compound & space group & method & result \\
\hline
BaAuInSn2 & I4mm & r²SCAN & electronic density of states N(E_F) with SO coupling 0.32 per eV per atom \\
LaIrZn3 & Cmcm & r²SCAN & electronic density of states N(E_F) with SO coupling 0.46 per eV per atom; E_coh with spin-orbit coupling 3.38 eV/atom \\
Ti4Ni3Pt2 & C2/m & r²SCAN & electronic density of states N(E_F) with SO coupling 0.90 per eV per atom; E_coh with spin-orbit coupling 5.34 eV/atom \\
Sc4Ni2RhAu & R-3m & r²SCAN & electronic density of states N(E_F) with SO coupling 0.65 per eV per atom \\
HfZrMnRu & P4mm & r²SCAN & electronic density of states N(E_F) with SO coupling 0.74 per eV per atom; E_coh with spin-orbit coupling 5.62 eV/atom \\
NdPt3B & P4mm & r²SCAN & electronic density of states N(E_F) with SO coupling 0.12 per eV per atom \\
Ag3NpCl8 & R-3m & r2SCAN+rVV10 & electronic density of states N(E_F) with SO coupling 0.67 per eV per atom \\
NaAc2PtO6 & P2_1/c & r²SCAN & electronic density of states N(E_F) with SO coupling 0.38 per eV per atom \\